With DFT-PBE, we obtain for Sr₃ZrNb₂O₉ [P3̄m1, trigonal] a formation energy of -2.95 eV per atom.
Calculations on the FeB-type ZrGe (100) surface (7.0 Å film) with DFT-PBE yield a N(E) within ~0.2 eV of E_F of 0.519 states/eV per atom.
Calculations on a sheet of MgZnBr4 [P2/m] (2 layers) with HSE06+D3(BJ) yield a calculated minimum direct energy gap of 4.859 eV.
With DFT-PBEsol, we obtain for neutral interstitial Bi (Biᵢ) in Bi₂O₂S [P3̄m1, trigonal] (30-atom cell, from the pure elements) an E_f of 4.15 eV.
With rSCAN, we obtain for a two-dimensional crystal of NbMoS₄ [Pmma, orthorhombic] (2 layers) a WF of 6.26 eV.
Calculations on WSTe [R3m] with HSE06@PBE yield a calculated bandgap energy of 1.01 eV.
Calculations on substitutional Te on the As site (TeAs) in ordered AlSb₀.₅As₀.₅ [P4̄m2, tetragonal] (1 in 8) with DFT-HSE06 yield a calculated largest spacing between adjacent energy levels near the Fermi level of 1.340 eV and a calculated electronic gap between occupied and empty levels of 0.000 eV.
Calculations on Ba4ScSbTa2O12 [P4/mmm] with DFT-r2SCAN (remark: doubtful: it includes the strain energy of another functional's geometry) yield a formation energy of -3.03 eV per atom.
With r2SCAN+D3(BJ)-ATM, we obtain for ordered Al₀.₂In₀.₆Ga₀.₂P [Pm, monoclinic] (remark: doubtful: it includes the strain energy of another functional's geometry) an enthalpy of mixing ΔH_mix from the R3m end members In₄GaP₅ and Al₄GaP₅ of 6.533 meV per atom.
With PBE0@PBE, we obtain for Ga4SeS3 [P3m1] (under -0.8% of biaxial strain in the (0001) plane) a calculated largest spacing between adjacent energy levels near the Fermi level of 2.903 eV and a calculated electronic gap between occupied and empty levels of 2.903 eV.
Calculations on Ag2Cr3SeS5Te [P3] with DFT-PBEsol yield a formation energy of -0.47 eV per atom.
With DFT-r2SCAN, we obtain for ordered In₀.₇₅Ga₀.₂₅Te₀.₅Se₀.₅ [C2, monoclinic] a min. internuclear distance of 2.443 angstrom.
With PBE+D3(BJ), we obtain for SnNb₂S₆ [C2/m, monoclinic] a mean atomic volume of 19.6 Å³ per atom.
With HSE06@PBE, we obtain for the (0001) surface of hexagonal diamond (C) (10.4 Å film, hydrogen-capped) a calculated bandgap energy of 3.10 eV. Measurements on bulk C (diamond) find a band gap of 5.5 eV (indirect, CVD diamond, EELS).
With DFT-PBE, we obtain for Sc₂O₃ [R3m, rhombohedral] (remark: doubtful: it includes the strain energy of another functional's geometry) a formation energy of -3.41 eV per atom. When Sc2O3 (Ia-3) is measured, the formation enthalpy is -455.4 kcal/mol, or -3.95 eV/atom (298 K).
Calculations on the ordered Ta₀.₅Nb₀.₅WSi₄ (010) surface [Cmm2, orthorhombic] (8.0 Å film) with DFT-PBE yield a calculated bandgap energy of 0.00 eV.
Calculations on the (010) surface of TiPtSi2 [P21/m] (7.4 Å film) with DFT-PBEsol yield a γ_surf of 1.93 J/m^2.
With rigid-ion Morse (force field), we obtain for ZnNi₃TiSiO₈ [R3m, rhombohedral] a polycrystalline shear modulus in the Voigt-Reuss-Hill approximation of 87.05 GPa, a Hill-averaged Young's modulus of 224.6 GPa, a highest Gamma-point phonon wavenumber of the calculated cell of 880.8 cm^-1, an enthalpy of mixing ΔH_mix from the F4̄3m end members Ni₄TiSiO₈ and Zn₄TiSiO₈ of 0.026 meV per atom, a Voigt-Reuss-Hill Poisson ratio ν_VRH of 0.290 and a longitudinal wave speed c_L in a polycrystal of 7.478 km s⁻¹.
Calculations on Al₂InGa₃N₆ [P31m, trigonal] with DFT-PBEsol yield an elastic stiffness c33 of 348.3 GPa, an elastic stiffness c44 of 86.77 GPa, a highest Gamma-point phonon wavenumber of the calculated cell of 728.4 cm^-1, a Voigt-Reuss-Hill Poisson ratio ν_VRH of 0.269, a Vickers hardness predicted by an empirical model of 15.06 GPa and a longitudinal wave speed c_L in a polycrystal of 7.582 km s⁻¹.
With DFT-PBEsol, we obtain for the (100) surface of FeAlF5 [Immm] (3.6 Å film) an E_vac − E_VBM of 5.13 eV.
With DFT-PBE, we obtain for the Be₂BiI (112̄0) surface [P3m1, trigonal] (8.2 Å film) (remark: doubtful: the cells may differ in a second way, such as a distortion that only some of them made, so their differences needn't come from the stated change) a calculated bandgap energy of 0.45 eV.
With DFT-PBEsol, we obtain for SrHfBi4Sb2 [P-4m2] a mean atomic volume of 28.2 Å³ per atom.
Calculations on AuAg₉In₂ [P4/mmm, tetragonal] with r2SCAN+rVV10 (remark: doubtful) yield a N(E) within ~0.4 eV of E_F of 0.245 states/eV per atom.
Calculations on substitutional H on the O site (HO) in cuprite-structure Ag₂O (1 in 8) with DFT (LDA) yield a calculated largest spacing between adjacent energy levels near the Fermi level of 0.449 eV and a calculated electronic gap between occupied and empty levels of 0.000 eV. In the lab, undoped Ag2O (Pn-3m) shows a band gap of 1.4 eV.
Calculations on MgCd₂Te₃ [P3m1, trigonal] with DFT-PBE yield a mean atomic volume of 35.6 Å³ per atom.
With DFT-PBEsol, we obtain for a neutral Y-on-Pt antisite (YPt) in YPtGa₃ [I4̄m2, tetragonal] (25-atom cell, from the pure elements) an E_f of 2.44 eV.
With DFT (LDA), we obtain for the δ-Al₃Ni₂ (0001) surface [P3̄m1, trigonal] (14.6 Å film) a N(E) within ~0.2 eV of E_F of 0.253 states/eV per atom.
Calculations on substitutional P on the Si site (PSi) in 3C-SiC (1 in 27) with DFT-PBE (remark: doubtful) yield a total spin magnetic moment of the cell of 0.296 μB and a maximum local spin moment of 0.003 μB.
Calculations on hexagonal MgB₂ with DFT (LDA) yield a lattice parameter along the a axis of 3.039 angstrom, a unit cell dimension c of 3.463 angstrom, a theoretical density of 2.753 g/cm^3, an average nearest-neighbour interatomic distance of 1.991 angstrom and a min. internuclear distance of 1.755 angstrom. As measured, MgB2 (P6/mmm) has a = 3.086, c = 3.521 Å (hexagonal) and a density of 2.57 g/cm³.
With DFT-r2SCAN, we obtain for substitutional Hg on the Al site (HgAl) (site 1 of 2) in GaAl₂Sb₃ [P3m1, trigonal] (1 in 8) a lattice parameter along the a axis of 4.366 angstrom, a unit cell dimension c of 10.77 angstrom, an average distance from the dopant site to its 4 nearest neighbors of 2.774 angstrom and a relative change in volume per atom of 1.015 %.
Calculations on SnGe₂N₄ [P2₁/m, monoclinic] with RPBE (remark: doubtful: it includes the strain energy of another functional's geometry) yield a formation energy of 0.31 eV per atom.
With DFT-PBEsol, we obtain for a two-dimensional crystal of HfZr₂Se₆ an E_vac − E_VBM of 5.51 eV.